r2SCAN gives Hf3Fe (Pm-3n) (remark: not the ground state) a bulk modulus K of 112 GPa.